Calculated properties

crystal; symmetry; method; volume [Å³ per atom]
BaSrHf2O6; P4/mmm; RPBE; 14.9